Calculated properties

With r2SCAN meta-GGA, we obtain for Tl4CdHgTe4 (P2/m) (remark: doubtful: it relaxed to a cell whose proportions differ from the given one's by over 8%) a 193 nm extinction coefficient of 1.646.
Calculations on CaRbSbBr₆ (P-31c, No. 163) with PBEsol0 yield a calculated energy gap of 4.68 eV.